Simulation summary

r²SCAN run on amorphous InGaZnO₄ (a-InGaZnO₄), In atom (bonded to 5 O; 3.02 Å from the defect) at interstitial H (charge -1; as a hydroxyl; nearest metals Ga at 2.2 Å, Ga at 2.5 Å, Ga at 2.7 Å, Zn at 2.8 Å and In at 3.0 Å) (remark: not checked against measurements; a learned potential made the glass; metals trap two of the electrons, and in HSE06 such forms are almost never as stable as charge +1; includes a lasting rearrangement of the glass; without the cell's charged background, about 0.2 eV higher per unit of positive charge; with the core hole its sign may differ) finished: initial-state In 1s core-level shift (CLS) from the mean In binding energy in the defect-free film = -0.35 eV, In 1s binding energy shift without final-state effects, relative to the same atom in the absence of the defect = -0.28 eV